{"formula": "Cu2HgSiS2Se2", "sg": "Fmm2, No. 42", "case": "Fe at the Si position (FeSi), substitution level 1/4", "xc": "PBEsol", "remark": "doubtful: the moment doesn't fit the electron count, so bands are partly filled on this k-mesh", "total spin moment ms of the cell [Bohr magnetons]": 3.333, "highest spin magnetic moment among all atomic sites [Bohr magnetons]": 2.728}
{"formula": "MgCr2Te4", "sg": "I4_1/amd, No. 141", "case": "Ti at the Cr position (TiCr), substitution level 1/8", "xc": "vdW-DF2", "remark": "doubtful: the moment doesn't fit the electron count, so bands are partly filled on this k-mesh", "total spin moment ms of the cell [Bohr magnetons]": 21.9, "highest spin magnetic moment among all atomic sites [Bohr magnetons]": 2.973}
{"formula": "KTe", "sg": "P63/mmc", "case": "Sb substituting for Te, 1 in 16", "xc": "r2SCAN+SOC", "total spin moment ms of the cell [Bohr magnetons]": 0.972, "highest spin magnetic moment among all atomic sites [Bohr magnetons]": 0.244, "maximum magnitude of the site-projected orbital moment [Bohr magnetons]": 0.197}
{"formula": "InGa6Sb7", "sg": "Cm, No. 8", "case": "neutral Ga vacancy (VGa) (site 4 of 6), 42-atom simulation cell", "xc": "r2SCAN", "remark": "doubtful: the moment doesn't fit the electron count, so bands are partly filled on this k-mesh", "total spin moment ms of the cell [Bohr magnetons]": 0.900, "highest spin magnetic moment among all atomic sites [Bohr magnetons]": 0.150}
{"formula": "Mg3Nb6O11", "sg": "P-3m1, No. 164", "case": "Gd at the Nb position (GdNb), substitution level 1/12", "xc": "HSE06", "remark": "doubtful", "total spin moment ms of the cell [Bohr magnetons]": 6, "highest spin magnetic moment among all atomic sites [Bohr magnetons]": 6.815}
{"formula": "Sc2GaAlN4", "sg": "I-4", "case": "neutral N interstitial, 32-atom cell", "xc": "r2SCAN+D3(BJ)", "total spin moment ms of the cell [Bohr magnetons]": 1, "highest spin magnetic moment among all atomic sites [Bohr magnetons]": 0.180}
{"formula": "MoSSe", "sg": "P3m1, No. 156", "case": "Fe at the Mo position (FeMo) (next to 3 S and 3 Se), substitution level 1/12", "xc": "TASK", "remark": "doubtful: the moment doesn't fit the electron count, so bands are partly filled on this k-mesh", "total spin moment ms of the cell [Bohr magnetons]": 2.125, "highest spin magnetic moment among all atomic sites [Bohr magnetons]": 2.841}
{"formula": "YCrO4F", "sg": "C2/m, No. 12", "case": "neutral O vacancy (VO) (site 1 of 3), 28-atom simulation cell", "xc": "MGGAC", "total spin moment ms of the cell [Bohr magnetons]": 1.991, "highest spin magnetic moment among all atomic sites [Bohr magnetons]": 1.872}
{"formula": "MoBiF6", "sg": "R-3, No. 148", "case": "Pb at the Bi position (PbBi), substitution level 1/4", "xc": "AM05", "total spin moment ms of the cell [Bohr magnetons]": 11, "highest spin magnetic moment among all atomic sites [Bohr magnetons]": 2.528}
{"formula": "zircon-type YVO4", "case": "Cr at the Y position (Cr(Y)), substitution level 1/8", "xc": "r2SCAN+rVV10", "total spin moment ms of the cell [Bohr magnetons]": 3, "highest spin magnetic moment among all atomic sites [Bohr magnetons]": 2.583}
{"formula": "Cs2CaMnF6", "sg": "Fm-3m, No. 225", "case": "neutral Ca-on-Cs antisite defect (CaCs), 30-atom simulation cell", "xc": "r2SCAN", "total spin moment ms of the cell [Bohr magnetons]": 14, "highest spin magnetic moment among all atomic sites [Bohr magnetons]": 4.450}
{"formula": "Cd2GeAs4", "sg": "Pnma, No. 62", "case": "Mn at the Cd position (MnCd), substitution level 1/8", "xc": "mBEEF", "total spin moment ms of the cell [Bohr magnetons]": 5, "highest spin magnetic moment among all atomic sites [Bohr magnetons]": 4.356}